Computed values

Formula & Symmetry & Case & Method & Calculated band gap [eV] \\
\hline
ScIn2Se4 & R-3m & - & r²SCAN+D3(BJ) & 0.00 \\
(001)-oriented La3NiCu3 surface & C2/m & 14.5 Å film & SOGGA & 0.00 \\
Ag4SnSb & P4/mmm & (110) surface, 5.2 Å film & r²SCAN+D3(BJ) & 0.00 \\
(100)-oriented Ti2VC3 surface & I4/mmm & 7.5 Å film & HSE06 hybrid DFT & 0.00 \\
(100)-oriented Mg2ZnN2 surface & C2/m & 4.6 Å film & BEEF-vdW & 0.00 \\
CdHgGeSe4 & I-4 & - & HSE06 hybrid DFT & 1.62 \\
(100)-oriented InGaSSe surface & P2/m & 9.4 Å film & HSE06 hybrid DFT & 0.00 \\
(11-20)-oriented NiGeO3 surface & R-3 & 9.9 Å film & HSE06 hybrid DFT & 3.62 \\
CuSO4 & P-42c & (101) surface, 7.9 Å film & HSEsol & 3.25 \\
(100)-oriented Rb2CuAuCl2Br4 surface & I4/mmm & 3.7 Å film & DFT (PBEsol) & 0.00 \\
Nb2CoIr5 & I4/mmm & - & DFT (PBEsol) & 0.00 \\
V6CrGa & Pm-3 & - & r2SCAN meta-GGA & 0.00 \\
SrCaCo4Ga4 & F222 & - & DFT-LDA & 0.00 \\
(001)-oriented WPt3 surface & Pmmn & 9.7 Å film & HSE06 hybrid DFT & 0.00 \\
ZnAlAsS & Cm & - & DD-RSH-CAM & 2.44 \\
(110)-oriented NiAgAl2 surface & P4/mmm & 10.2 Å film & r2SCAN meta-GGA & 0.00 \\